Simulation summary

With LDA, we obtain for the (10-10) surface of RbC8 (P6/mmm) (17.2 Å film) (remark: doubtful: it includes the strain energy of another functional's geometry) a surface formation energy of 2.93 J m⁻². With PET-OMat-S (machine-learned potential), we obtain for a (100)-oriented surface of TiWNi4 (C2/m) (3.9 Å film) a surface formation energy of 2.46 J m⁻². With LDA, we obtain for a (001)-oriented surface of rock-salt MgTe (11.9 Å film) an ionisation energy of 5.22 eV. Calculations on a (100)-oriented surface of Fe5Ni2 (C2/m) (12.2 Å film) with PBEsol yield an electronic density of states near the Fermi level (within about 0.2 eV) of 1.085 states/eV per atom, a spin polarisation in the vicinity of the Fermi level of -37.94 % and a largest on-site spin moment of 2.626 Bohr magnetons. With rSCAN, we obtain for IrCo3Si4 (R3) a calculated electronic gap between occupied and empty levels of 0.000 eV. With PBE, we obtain for Mo3InTe3 (P6_3/m) a bulk elastic modulus of 33 GPa. With r2SCAN, we obtain for eta2-AlCu an electronic density of states near the Fermi level (within about 0.2 eV) of 0.192 states/eV per atom. With PBE, we obtain for ordered In0.5Ga0.5Sb (P3m1) (remark: without LO-TO splitting) a highest phonon wavenumber at q = 0 (without LO–TO splitting) of 194 1/cm. Calculations on a (110)-oriented surface of zinc-blende GaAs (F-43m) (16.3 Å film) with HSE06@PBE yield an EA of 3.90 eV. In experiments on it, the electron affinity is 4.07 eV (single crystal, (110) face, photoelectric threshold minus gap). Calculations on a (110)-oriented surface of HfPtS2Se2 (Imm2) (10.6 Å film) with RPBE yield an ionisation energy of 5.60 eV. Calculations on a 2D form of AgI-IV (3 layers) with PBE+D3(BJ) yield a mean distance to the closest neighbouring atom of 2.896 Å, a separation of the outermost nuclei along the surface normal of 16.56 Å and an avg. interlayer spacing of 6.357 Å. With PBE+D3(BJ), we obtain for a 2D form of SrPbBr2I2 (C2/m) (1 layer) an EA of 3.78 eV. Calculations on Nb substituting for Ti in TiSi (Cmmm) (1 in 16) with PBE yield a unit cell dimension a of 3.629 Å, a b-axis length of 4.253 Å, a lattice parameter c of 3.809 Å, an avg. dopant–NN distance (12 neighbors) of 2.786 Å and a change in average atomic volume of 0.556 %. With PBE, we obtain for a (100)-oriented surface of TiSiO4 (Cmmm) (6.2 Å film) a calculated band gap of 3.22 eV. Calculations on a (0001)-oriented surface of MgCuO3 (R-3) (13.7 Å film) with PBE yield a workfunction of 7.15 eV. Calculations on the (11-20) surface of C2Si (P3m1) (7.4 Å film) with HSE03 yield a calculated band gap of 0.00 eV.